Sc<sub>3</sub>RuIr<sub>2</sub>P<sub>3</sub> (Amm2, #38), +1% biaxial strain parallel to (010)
functional: PBEsol
D(E) averaged from about 0.2 eV below to about 0.2 eV above E<sub>F</sub>: 0.508 states/eV per atom
energy difference ΔE with respect to the unstrained lattice: 3.255 meV per atom
mean in-plane stress (negative in compression): 3.652 GPa

FeIrNi<sub>2</sub> (Fm-3m, #225)
functional: PBE
remark: doubtful: a missing or small moment may come from starting with too little spin, or none
D(E) averaged from about 0.2 eV below to about 0.2 eV above E<sub>F</sub>: 1.458 states/eV per atom
avg. Fermi velocity v<sub>F</sub>: 2.969 10⁵ m/s

PdAuSn<sub>2</sub> (P-3m1, #164), +2% [0001] uniaxial strain, lateral dimensions fixed
functional: PBE
D(E) averaged from about 0.2 eV below to about 0.2 eV above E<sub>F</sub>: 0.363 states/eV per atom
avg. Fermi velocity v<sub>F</sub>: 9.325 10⁵ m/s
energy difference ΔE with respect to the unstrained lattice: 3.193 meV per atom
stress along the uniaxial loading direction (positive for tension): 2.592 GPa

CaMgHfGe<sub>2</sub> (Cmmm, #65), -2% biaxial strain parallel to (001)
functional: PBE
D(E) averaged from about 0.2 eV below to about 0.2 eV above E<sub>F</sub>: 0.287 states/eV per atom
energy difference ΔE with respect to the unstrained lattice: 7.889 meV per atom
mean in-plane stress (negative in compression): -3.063 GPa